Simulation summary

hexagonal Laves phase GdOs2, (10-10) surface, t_film = 4.6 Å by PBEsol+SOC → DOS near EF (about ±0.2 eV) 1.413 states/eV per atom, max. atomic spin moment ms 6.753 μB, maximum absolute local orbital moment 0.073 μB
Ru3Co2Ni2 (Cm), (010) surface, t_film = 3.9 Å by DFT (PBEsol) → DOS near EF (about ±0.2 eV) 1.582 states/eV per atom, spin polarization around the Fermi energy -16.41 %, max. atomic spin moment ms 1.681 μB
Ta2WMoP4 (P-6m2), (11-20) surface, t_film = 8.1 Å by hybrid DFT (HSE06) → DOS near EF (about ±0.2 eV) 0.601 states/eV per atom
Pd2NiGe4 (R-3m), (10-11) surface, t_film = 9.9 Å by HISS → DOS near EF (about ±0.2 eV) 0.314 states/eV per atom
Hf2MnRh (P4/mmm), (110) surface, t_film = 6.7 Å by hybrid DFT (HSE06) → DOS near EF (about ±0.2 eV) 0.607 states/eV per atom, spin polarization around the Fermi energy -38.40 %, max. atomic spin moment ms 3.670 μB
CoPdSi4 (R-3m) by optB88-vdW → DOS near EF (about ±0.2 eV) 0.182 states/eV per atom
Ti3Ga2N (P4132), (001) surface, 8.5 Å film by DFT (PBEsol) → DOS near EF (about ±0.2 eV) 0.754 states/eV per atom
NbMnCoGa (F-43m) by PBEsol+SOC → DOS near EF (about ±0.2 eV) 0.277 states/eV per atom
PdCu4Zn5, (110) film, about 8 Å thick by DFT (PBEsol) (remark: doubtful) → DOS near EF (about ±0.2 eV) 0.412 states/eV per atom
AuAgCu2 (Pmmm) by DFT (PBEsol) → DOS near EF (about ±0.2 eV) 0.275 states/eV per atom, Fermi-surface average of vF 10.21 10⁵ m/s, VRH shear modulus G 43.97 GPa, Young's modulus (Voigt–Reuss–Hill average) 120.5 GPa, ν (Hill average) 0.370, longitudinal sound speed in the polycrystalline material 4.094 km s⁻¹
MgSc2Pd4Sn (R-3m), (11-20) surface, t_film = 6.8 Å by hybrid DFT (HSE06) → DOS near EF (about ±0.2 eV) 0.385 states/eV per atom
VPt3 (Pm-3m), (311) surface, t_film = 5.8 Å by hybrid DFT (HSE06) → DOS near EF (about ±0.2 eV) 0.452 states/eV per atom, spin polarization around the Fermi energy 16.67 %, max. atomic spin moment ms 1.899 μB
Ru5Rh (Cm), (010) surface, 4.0 Å film by hybrid DFT (HSE06) → DOS near EF (about ±0.2 eV) 0.844 states/eV per atom
Sc2Co3Al, (10-10) film, about 9 Å thick (on the ordered crystal's own axes), with Ir for the outermost Co by DFT (r2SCAN) → DOS near EF (about ±0.2 eV) 0.720 states/eV per atom, spin polarization around the Fermi energy -21.65 %, max. atomic spin moment ms 1.536 μB
Zr3Zn4In2 (C2/m), (001) surface, t_film = 14.7 Å by DFT (LDA) → DOS near EF (about ±0.2 eV) 0.496 states/eV per atom
Nb2Sn (I4/mmm), (001) surface, t_film = 4.5 Å by hybrid DFT (HSE06) → DOS near EF (about ±0.2 eV) 0.948 states/eV per atom